Computed values

With SevenNet-0 (machine-learned potential), we obtain for neutral Ru(Ga) in cubic Ru-Co-Ga compound RuCoGa2 (Fm-3m) (32 atoms per supercell, pure elements as reference) an E_form of 0.98 eV.